Simulation summary

N-for-O substitution in amorphous In-Ga oxide with 1 In to every 5 Ga, O site originally coordinated by two Ga at 1.85 and 1.86 Å and one In at 2.18 Å
functional: HISS
remark: a learned potential made the glass; not checked against measurements, and a related check on crystals missed; a single hole may be bound too weakly; one site in one model
effective correlation energy U: 0.58 eV

N-for-O substitution in amorphous In-Ga oxide with 1 In to every 1 Ga, O site originally coordinated by two Ga at 1.90 and 1.92 Å and one In at 2.24 Å
functional: HSE06 (relaxed in HSE06)
remark: a learned potential made the glass; not checked against measurements, and a related check on crystals missed; one site in one model; may include the glass's own relaxation; includes a lasting rearrangement of the glass
effective correlation energy U: -0.39 eV

O interstitial in amorphous In-Ga-O (In:Ga = 1:2), at a site where it rests at charge 0 as a peroxide ion, with O bonded to Ga at 2.01 Å, Ga at 2.10 Å, In at 2.45 Å, and O bonded to Ga at 1.94 Å, In at 2.33 Å
functional: HSE06 (relaxed in HSE06)
remark: a learned potential made the glass; not checked against measurements, and a related check on crystals missed; one site in one model
effective correlation energy U: -1.02 eV

O-site N dopant in amorphous InGaZnO (In/Ga/Zn = 1/2/1), O site originally coordinated by Zn (1.99 Å), two In (2.16 and 2.23 Å) and Ga (2.18 Å)
functional: HISS
remark: a learned potential made the glass; not checked against measurements, and a related check on crystals missed; a single hole may be bound too weakly; one site in one model
effective correlation energy U: 1.88 eV

an O vacancy near the interface of Al2O3 on cation-terminated In0.5Ga0.5As(001), 4.5 Å into the amorphous Al2O3 from interface 2, the lower cation-terminated (001) face of In0.5Ga0.5As against Al2O3, at a site bonded to 3 Al
functional: TASK
remark: one site in one model; a lower structure may be missing; the same calculation in HSE06 missed its lab check
effective correlation energy U (charge +1): -0.05 eV

O-site N dopant in amorphous InGaZnO (In/Ga/Zn = 2/1/2), first coordination shell of the O site before defect formation: Zn 1.88 Å, Ga 2.07 Å, In 2.16 Å, In 2.34 Å
functional: r2SCAN
remark: a learned potential made the glass; not checked against measurements, and a related check on crystals missed; a single hole may be bound too weakly; one site in one model
effective correlation energy U: 0.08 eV

oxygen vacancy near the interface of silicon (001) with HfO₂, interface 2 between the lower (001) face of Si and amorphous HfO₂, 2.6 Å into the HfO₂, 3 Hf nearest neighbours
functional: HISS
remark: one site in one model; a lower structure may be missing; the same calculation in HSE06 missed its lab check
effective correlation energy U (charge +1): 0.41 eV

vacant O site near the interface of amorphous Al₂O₃ on bixbyite-phase In₂O₃(001), site with 2 Al and 2 In neighbors in amorphous Al₂O₃, 0.1 Å away from interface 1
functional: HISS
remark: one site in one model; a nearby site is lower; a lower state of another sort isn't counted; includes a wider rearrangement of the stack; not converged with the cell's size; a lower structure may be missing; the same calculation in HSE06 missed its lab check
effective correlation energy U (charge +1): -0.43 eV

oxygen monovacancy in the near-interface region of nitrogen-incorporated SiO₂ on the 4H-SiC polar faces, in a-SiO₂ at a distance of 0.9 Å from interface 1, where the 4H-SiC (0001) Si face meets nitrided SiO₂, position coordinated to 2 Si
functional: HISS
remark: one site in one model; the same calculation in HSE06 missed its lab check
effective correlation energy U (charge +1): -0.46 eV

H interstitial near the amorphous HfO₂/amorphous SiO₂ interface, on the a-HfO₂ side, 3.8 Å from interface 1, bonds: 1 O at charge +1, 3 Hf at charge -1
functional: r2SCAN
remark: one site in one model; the same calculation in HSE06 missed its lab check
effective correlation energy U (charge 0): -3.93 eV

O vacancy near the interface of a HfO₂ and SiO₂ bilayer on Si(110), HfO₂ outermost, in a-SiO₂, 2.5 Å from the Si(110)/SiO₂ interface (top Si face, interface 1), site bonded to 2 Si
functional: TASK
remark: one site in one model; not converged with the cell's size; the same calculation in HSE06 missed its lab check
effective correlation energy U (charge +1): -3.15 eV

N on O's site in amorphous In-Ga-Zn oxide (In:Ga:Zn = 5:1:6), at an O site originally bonded to Zn at 1.91 Å, Zn at 1.93 Å, Zn at 1.94 Å, Zn at 1.98 Å
functional: HISS
remark: a learned potential made the glass; not checked against measurements, and a related check on crystals missed; a single hole may be bound too weakly; one site in one model
effective correlation energy U: 0.43 eV

near-interface H interstitial in Al₂O₃/Si(001), 0.2 Å into the Si from interface 2, the lower (001) face of Si against Al2O3, bonded to 1 O at charge +1, bonded to 1 Si at charge -1
functional: HSE06
remark: one site in one model; not converged with the cell's size; its depth differs with its charge; this method missed its lab check
effective correlation energy U (charge 0): -1.15 eV

O interstitial near the amorphous HfO₂/amorphous In₃GaZn₂O₈ interface, 1.8 Å into the amorphous In3GaZn2O8 from interface 1, bonded to 1 Hf + 1 O at charge +2, bonded to 1 Hf + 2 Zn at charge -2
functional: r2SCAN
remark: one site in one model; its depth differs with its charge; the same calculation in HSE06 missed its lab check
effective correlation energy U (charge +1): -0.07 eV
effective correlation energy U (charge 0): 1.12 eV
effective correlation energy U (charge -1): -0.33 eV

an interstitial O2 molecule in amorphous InGaZnO4 of low density (5.53 g/cm³), at a site beside a void where it rests at charge 0 as a triplet O2 molecule, with O bonded to no metal, and O bonded to no metal
functional: HSE06 (relaxed in HSE06)
remark: a learned potential made the glass; not checked against measurements, and a related check on crystals missed; one site in one model; the glass itself moved as HSE06 relaxed it
effective correlation energy U: 0.37 eV

oxygen interstitial (O_i) in a-In-Ga-Zn-O with In:Ga:Zn = 1:1:2, where the defect of charge 0 is a peroxide species, each O coordinated to Ga and Zn, the first at 1.96 and 2.06 Å, the second at 1.88 and 1.93 Å, respectively
functional: DD-PBE0
remark: a learned potential made the glass; not checked against measurements, and a related check on crystals missed; a single hole may be bound too weakly; one site in one model
effective correlation energy U: -0.52 eV